Hf<sub>3</sub>TiCN<sub>3</sub> (Pm-3m) | r²SCAN (remark: without LO-TO splitting) | maximum zone-center phonon frequency (no LO-TO splitting) 611 1/cm
δ-Pd<sub>2</sub>Al<sub>3</sub> (P-3m1), P = 3 GPa | LDA (remark: without LO-TO splitting) | maximum zone-center phonon frequency (no LO-TO splitting) 357 1/cm
Sr<sub>2</sub>HfO<sub>4</sub> (Pbam), biaxially strained by +1.5% in the (001) plane | r²SCAN (remark: without LO-TO splitting) | maximum zone-center phonon frequency (no LO-TO splitting) 628 1/cm
CoAl<sub>2</sub> (Fm-3m), constrained to the PtAl<sub>2</sub> lattice | PBEsol (remark: without LO-TO splitting) | maximum zone-center phonon frequency (no LO-TO splitting) 253 1/cm
Be<sub>3</sub>Zn<sub>2</sub>O<sub>5</sub> (R3m) | PBEsol (remark: without LO-TO splitting) | maximum zone-center phonon frequency (no LO-TO splitting) 1015 1/cm
BiInF<sub>4</sub> (C2/c) | PBEsol (remark: without LO-TO splitting) | maximum zone-center phonon frequency (no LO-TO splitting) 469 1/cm
B19 TiPt (Pmma), +2% biaxial strain in the (001) plane | r²SCAN (remark: without LO-TO splitting) | maximum zone-center phonon frequency (no LO-TO splitting) 237 1/cm
ZrAuAl<sub>2</sub> (P4/mmm) | r²SCAN (remark: without LO-TO splitting) | maximum zone-center phonon frequency (no LO-TO splitting) 326 1/cm
Mg2ZnCdPt2O8 (Imm2) | PBEsol (remark: without LO-TO splitting) | maximum zone-center phonon frequency (no LO-TO splitting) 669 1/cm
MnCo (Pmma), biaxially strained by +1% in the (001) plane | MEAM (force field) (remark: without LO-TO splitting) | maximum zone-center phonon frequency (no LO-TO splitting) 245 1/cm
CuBiTiS4 (Imma), on the lattice of CuBiHfS4 | PBEsol (remark: without LO-TO splitting) | maximum zone-center phonon frequency (no LO-TO splitting) 316 1/cm
CdYAl (P6<sub>3</sub>/mmc) | MACE-MPA-0 (machine-learned potential) (remark: without LO-TO splitting) | maximum zone-center phonon frequency (no LO-TO splitting) 259 1/cm
SrBiS<sub>2</sub>Cl (C2/m) | PBEsol (remark: without LO-TO splitting) | maximum zone-center phonon frequency (no LO-TO splitting) 291 1/cm
TiNbZn<sub>2</sub> (P4/mmm) | r²SCAN (remark: without LO-TO splitting) | maximum zone-center phonon frequency (no LO-TO splitting) 292 1/cm
YZr<sub>2</sub>Al (P4/mmm), constrained to the ScZr<sub>2</sub>Al lattice | optPBE-vdW (remark: without LO-TO splitting) | maximum zone-center phonon frequency (no LO-TO splitting) 256 1/cm
MgZnIn<sub>2</sub>F<sub>6</sub> (Fm-3m) | PET-MAD-S 1.6 (machine-learned potential) (remark: without LO-TO splitting) | maximum zone-center phonon frequency (no LO-TO splitting) 450 1/cm
Al4P3As (Amm2) | optPBE-vdW (remark: without LO-TO splitting) | maximum zone-center phonon frequency (no LO-TO splitting) 417 1/cm
LaPtGe<sub>2</sub>As (I4mm) | PBEsol (remark: without LO-TO splitting) | maximum zone-center phonon frequency (no LO-TO splitting) 226 1/cm
Pd<sub>3</sub>S (Cmcm) | MACE-MPA-0 (machine-learned potential) (remark: without LO-TO splitting) | maximum zone-center phonon frequency (no LO-TO splitting) 311 1/cm
RbCdYBr6 (P312) | PET-OMAD-S (machine-learned potential) (remark: without LO-TO splitting) | maximum zone-center phonon frequency (no LO-TO splitting) 201 1/cm
Rb2CdF2Cl2 (I4/mmm) | BEEF-vdW (remark: without LO-TO splitting) | maximum zone-center phonon frequency (no LO-TO splitting) 275 1/cm
SnC2N2Se2 (P-1), on the lattice of SnC2N2S2 | rVV10 (remark: without LO-TO splitting) | maximum zone-center phonon frequency (no LO-TO splitting) 2075 1/cm
β-gold monoselenide, under uniaxial strain of +1.5% in the [001] direction, other dimensions fixed | HSE06+D3(BJ) (remark: without LO-TO splitting) | maximum zone-center phonon frequency (no LO-TO splitting) 237 1/cm
La<sub>3</sub>ZnCd<sub>2</sub> (P4/mmm) | PBEsol (remark: without LO-TO splitting) | maximum zone-center phonon frequency (no LO-TO splitting) 119 1/cm
MgCd<sub>3</sub>Zn<sub>2</sub>Se<sub>6</sub> (P3m1), biaxially strained by +0.8% in the (11-20) plane | PBEsol (remark: without LO-TO splitting) | maximum zone-center phonon frequency (no LO-TO splitting) 302 1/cm
L10 NbIr, biaxially strained by -0.8% in the (110) plane | r²SCAN (remark: without LO-TO splitting) | maximum zone-center phonon frequency (no LO-TO splitting) 208 1/cm
MgRh<sub>5</sub> (P-62m) | MACE-MPA-0 (machine-learned potential) (remark: without LO-TO splitting) | maximum zone-center phonon frequency (no LO-TO splitting) 282 1/cm
silver orthothiophosphate (Pmn2<sub>1</sub>), biaxially strained by +1% in the (001) plane | PBEsol (remark: without LO-TO splitting) | maximum zone-center phonon frequency (no LO-TO splitting) 515 1/cm
Nb2Tl (I4/mmm) | MACE-MPA-0 (machine-learned potential) (remark: without LO-TO splitting) | maximum zone-center phonon frequency (no LO-TO splitting) 127 1/cm
diphosphorus triselenide (P-3m1) | optB88-vdW (remark: without LO-TO splitting) | maximum zone-center phonon frequency (no LO-TO splitting) 351 1/cm
In4PAsSb2 (R3m), at 0.5 GPa | r²SCAN (remark: without LO-TO splitting) | maximum zone-center phonon frequency (no LO-TO splitting) 302 1/cm
In2Ga2Al3Sb7 (R3m) | PET-OMat-S (machine-learned potential) (remark: without LO-TO splitting) | maximum zone-center phonon frequency (no LO-TO splitting) 310 1/cm